ωB97M-V/SMD//B3LYP-D4 with 12 explicit outer waters gives [AsO2(HO2)2(OH)]²⁻ dissolved in water (trigonal bipyramidal, singlet, ligand bound by 2 O, protonated at O ×2; ligand, in any protonation state: peroxide) (remark: a structure keeps a stray imaginary mode) a total intrinsic atomic orbital charge on the outer waters of -0.51 e.